| crystal | space group | system | functional | result | experiment |
|---|---|---|---|---|---|
| Na₂AgAs | Cmcm | - | r2SCAN meta-GGA | density 4.179 g/cm³; mean distance to the nearest neighbour 2.781 Å; lattice constant a 8.773 Å; lattice constant b 7.389 Å; lattice constant c 5.609 Å; mean distance from the As site to its 2 nearest neighbours 2.539 Å | - |
| WTe₂ | R3m | - | r2SCAN+rVV10 | density 9.365 g/cm³; mean distance to the nearest neighbour 2.723 Å; lattice constant a 3.542 Å; lattice constant c 21.49 Å; mean distance from the W site to its 6 nearest neighbours 2.723 Å | WTe2 (Pmn21): density = 9.43 g/cm³ |
| LaRu₂Ga₃ | P6/mmm | - | r2SCAN meta-GGA | density 8.516 g/cm³; mean distance to the nearest neighbour 2.682 Å; lattice constant a 5.527 Å; lattice constant c 4.055 Å; mean distance from the La site to its 18 nearest neighbours 3.349 Å | - |
| Ti₆AuTe₂ | P6̄2m | - | r2SCAN meta-GGA | density 7.426 g/cm³; mean distance to the nearest neighbour 2.709 Å; lattice constant a 7.222 Å; lattice constant c 3.660 Å; mean distance from the Au site to its 6 nearest neighbours 2.581 Å | - |
| Cu₃GaS₄ | I4̄2m | - | r2SCAN meta-GGA | density 4.495 g/cm³; mean distance to the nearest neighbour 2.264 Å; lattice constant a 5.217 Å; lattice constant c 10.55 Å; mean distance from the Ga site to its 4 nearest neighbours 2.289 Å | - |
| Hf2SnS3Te3 | P3m1 | - | rVV10 | density 6.445 g/cm³; mean distance to the nearest neighbour 2.758 Å; lattice constant a 3.844 Å; lattice constant c 19.23 Å; mean distance from the Sn site to its 3 nearest neighbours 2.666 Å | - |
| InAlTe₃ | Cmc2₁ | - | r2SCAN+D3(BJ) | density 5.372 g/cm³; mean distance to the nearest neighbour 2.673 Å; lattice constant a 4.230 Å; lattice constant b 22.00 Å; lattice constant c 6.970 Å; mean distance from the Te site to its first shell of neighbours 2.635 Å | - |
| ceria (CeO₂) | - | -4.5% biaxial strain in the (110) plane | r2SCAN meta-GGA | density 7.416 g/cm³; mean distance to the nearest neighbour 2.261 Å; shortest distance from O to its first shell of neighbours 2.261 Å; longest distance from O to its first shell of neighbours 2.391 Å; strain normal to the (110) plane 5.142 % | unstrained CeO2 (Fm-3m): density = 7.3 g/cm³ (given as specific gravity) |
| IrPt | R-3m | - | r2SCAN meta-GGA | density 21.80 g/cm³; mean distance to the nearest neighbour 2.702 Å; lattice constant a 2.753 Å; lattice constant c 26.97 Å; mean distance from the Ir site to its 12 nearest neighbours 2.731 Å | - |
| Y₂PdZnAl₄ | Amm2 | - | r2SCAN meta-GGA | density 5.048 g/cm³; mean distance to the nearest neighbour 2.695 Å; lattice constant a 6.799 Å; lattice constant b 4.343 Å; lattice constant c 10.19 Å; mean distance from the Zn site to its 9 nearest neighbours 2.780 Å | - |
| Sr₃Ga₂SnSi | Imm2 | - | r2SCAN meta-GGA | density 4.499 g/cm³; mean distance to the nearest neighbour 2.880 Å; lattice constant a 4.315 Å; lattice constant b 4.861 Å; lattice constant c 19.33 Å; mean distance from the Si site to its 2 nearest neighbours 2.547 Å | - |
| W₃SSe₅ | P3m1 | - | rVV10 | density 8.647 g/cm³; mean distance to the nearest neighbour 2.559 Å; lattice constant a 3.340 Å; lattice constant c 19.45 Å; mean distance from the W site to its 6 nearest neighbours 2.568 Å | - |
| Pb₂LaNbO₆ | I4/m | - | HSE06 hybrid DFT | density 8.062 g/cm³; mean distance to the nearest neighbour 2.152 Å; lattice constant a 5.945 Å; lattice constant c 8.652 Å; mean distance from the Pb site to its 8 nearest neighbours 2.805 Å | - |
| Sc₂O | P3̄m1 | - | r2SCAN meta-GGA | density 3.764 g/cm³; mean distance to the nearest neighbour 2.237 Å; lattice constant a 3.225 Å; lattice constant c 5.188 Å; mean distance from the O site to its 6 nearest neighbours 2.237 Å | - |
| SrLaAg₂Ga₂ | P3̄m1 | - | r2SCAN meta-GGA | density 6.371 g/cm³; mean distance to the nearest neighbour 2.905 Å; lattice constant a 4.653 Å; lattice constant c 8.088 Å; mean distance from the Ga site to its 3 nearest neighbours 2.688 Å | - |
| Zr₂Ti₂PbAs | I4mm | - | r2SCAN meta-GGA | density 7.901 g/cm³; mean distance to the nearest neighbour 2.777 Å; lattice constant a 3.899 Å; lattice constant c 15.49 Å; mean distance from the As site to its 9 nearest neighbours 2.780 Å | - |
| IrPt2 | P-3m1 | - | DFT (PBEsol) | density 21.92 g/cm³; mean distance to the nearest neighbour 2.719 Å; lattice constant a 2.758 Å; lattice constant c 6.694 Å; mean distance from the Ir site to its 12 nearest neighbours 2.739 Å | - |
| LiF2 | P-1 | - | DFT (PBEsol) | density 2.235 g/cm³; mean distance to the nearest neighbour 1.737 Å; lattice constant a 3.209 Å; lattice constant b 3.245 Å; lattice constant c 7.392 Å; mean distance from the F site to its first shell of neighbours 1.893 Å | - |
| MgSc₂O₄ | Imma | - | r2SCAN meta-GGA | density 3.591 g/cm³; mean distance to the nearest neighbour 2.031 Å; lattice constant a 6.132 Å; lattice constant b 6.203 Å; lattice constant c 8.667 Å; mean distance from the Sc site to its first shell of neighbours 2.065 Å | - |
| Ag₂ScGaSSe₃ | P1 | - | HSE06 hybrid DFT | density 4.856 g/cm³; mean distance to the nearest neighbour 2.429 Å; lattice constant a 5.960 Å; lattice constant b 5.965 Å; lattice constant c 7.147 Å; mean distance from Ga to its 4 nearest neighbours 2.385 Å | - |
| PbSi₃Ge₄ | R3m | - | r2SCAN meta-GGA | density 5.117 g/cm³; mean distance to the nearest neighbour 2.433 Å; lattice constant a 4.039 Å; lattice constant c 40.10 Å; mean distance from the Pb site to its 4 nearest neighbours 2.640 Å | - |
| CaMgSi | P4/nmm | - | r2SCAN meta-GGA | density 2.197 g/cm³; mean distance to the nearest neighbour 2.869 Å; lattice constant a 4.381 Å; lattice constant c 7.281 Å; mean distance from the Si site to its 9 nearest neighbours 2.996 Å | - |
| La₆Zn₄AlSn | I4/mmm | - | r2SCAN meta-GGA | density 6.257 g/cm³; mean distance to the nearest neighbour 3.261 Å; lattice constant a 5.279 Å; lattice constant c 23.63 Å; mean distance from the Sn site to its 8 nearest neighbours 3.374 Å | - |
| MgHfO₃ | C2/m | - | r2SCAN meta-GGA | density 6.639 g/cm³; mean distance to the nearest neighbour 1.994 Å; lattice constant a 11.74 Å; lattice constant b 3.495 Å; lattice constant c 6.179 Å; β of the conventional cell 98.14 ° | - |